First-principles data

## TaVMn4Ga2 (space group I4/mmm)
MACE-MPA-0 (machine-learned potential) results
E_f: -0.2 eV/atom

## ScInN2 (space group I41/amd, No. 141), at 2.5 GPa
DFT-PBEsol results
lowest q = 0 optical phonon frequency ν_opt (minus sign if imaginary): 142.5 1/cm
directionally averaged lattice thermal conductivity κL at room temperature: 13.74 W m⁻¹ K⁻¹
in-plane (⊥ c) lattice thermal conductivity at room temperature: 14.18 W m⁻¹ K⁻¹
c-axis κ_lat at room temperature: 12.87 W m⁻¹ K⁻¹
lattice thermal conductivity (κxx + κyy + κzz)/3 at room temperature with one isotope per element: 13.75 W m⁻¹ K⁻¹

## SrCaO2 (space group I41/amd)
PET-OMat-S+D3(BJ) (machine-learned potential) results
lowest q = 0 optical phonon frequency ν_opt (minus sign if imaginary): 139.4 1/cm
directionally averaged lattice thermal conductivity κL at room temperature: 6.875 W m⁻¹ K⁻¹
in-plane (⊥ c) lattice thermal conductivity at room temperature: 6.745 W m⁻¹ K⁻¹
c-axis κ_lat at room temperature: 7.135 W m⁻¹ K⁻¹
lattice thermal conductivity (κxx + κyy + κzz)/3 at room temperature with one isotope per element: 6.894 W m⁻¹ K⁻¹

## YZrC2 (space group P4/mmm, No. 123)
vdW-DF-cx results
D(E) averaged from about 0.2 eV below to about 0.2 eV above EF: 0.422 states/eV per atom
average electron speed at the Fermi level: 6.286 10⁵ m/s

## Mn2AlGe (space group I4mm, No. 107), +1% uniaxial strain along [110]
DFT-PBEsol results
remark: doubtful: the average over energy may be far from the value at the Fermi level itself, and can even change the other way
D(E) averaged from about 0.2 eV below to about 0.2 eV above EF: 0.637 states/eV per atom

## Na4KI5 (space group Immm)
DFT-PBEsol results
directional harmonic mean hole mass ⟨1/mh*⟩⁻¹: 0.806 m_e
VRH shear modulus G: 8.22 GPa
aggregate Young's modulus Y (VRH): 20.99 GPa
polycrystalline Poisson's ratio ν (Hill average): 0.277
vL (polycrystal): 2.705 km s⁻¹

## BaSrCrTaO6 (space group F-43m, No. 216), at 6 GPa
DFT-r2SCAN results
remark: not the ground state
magnetization M: 0.3 μ_B/atom

## TaW2Ru (space group Pm, No. 6)
optB86b-vdW results
D(E) averaged from about 0.2 eV below to about 0.2 eV above EF: 0.879 states/eV per atom
average electron speed at the Fermi level: 3.990 10⁵ m/s